DFT results

Task: estimate the LDA result for the point defect V_O× in cubic antiperovskite Na₃OCl (pure-element reservoirs, 35-atom supercell).
Answer: defect formation enthalpy ΔHf 5.42 eV